monoclinic ordered BiI$_{0.5}$Br$_{0.5}$ in C2/m by vdW-DF-cx (remark: doubtful: it includes the strain energy of another functional's geometry) → energy of mixing from BiI and BiBr in the C2/m structure 3.410 meV/atom